Simulation summary

AcTlPo₂ (space group R3̄m, rhombohedral) was studied in r2SCAN+rVV10, where its bulk modulus equals 30 GPa.
AgSbTeSe (space group P3m1, trigonal) was studied in r2SCAN+rVV10, where its bulk modulus equals 55 GPa.
LiCuO₂ (space group C2/m, monoclinic) was studied in r2SCAN+U, where its bulk modulus equals 92 GPa.
Within DFT (PBEsol), Li₂GaGe (space group P3̄m1, trigonal) is found to have a bulk modulus of 43 GPa.